DFT results

* niobium oxide diiodide (space group C2, No. 5): r2SCAN+D4 interlayer sliding barrier 3.17 meV Å⁻², sliding energy barrier (higher value if there are two interlayer gaps) 3.17 meV Å⁻²
* Pb$_{2}$TeI$_{2}$ (space group R-3m, No. 166): vdW-DF3-opt2 interlayer sliding barrier 1.59 meV Å⁻², sliding energy barrier (higher value if there are two interlayer gaps) 1.59 meV Å⁻²